First-principles data

HSE06+D3(BJ) predicts that an O vacancy near the a-Al$_2$O$_3$/SnO(001) interface (2.7 Å into the amorphous Al2O3 from interface 1, total charge 0, reaction: the O vacancy + H2 → 2 H on its cations) (remark: one path at one site in one model; the products have a lower arrangement; not checked against measurements) has an E$_{FS}$ relative to neutral site + H$_2$(g) of -1.19 eV. HSE06 hybrid DFT gives O-vacancy defect near the interface between HfO$_2$ and Si(001) (2.7 Å into the amorphous HfO2 from interface 1, the upper (001) face of Si against HfO2, total charge 0, reaction: the O vacancy + H2 → 2 H on its cations) (remark: one path at one site in one model; the H2 is bound to the site; not checked against measurements) an E$_{FS}$ relative to neutral site + H$_2$(g) of -1.41 eV.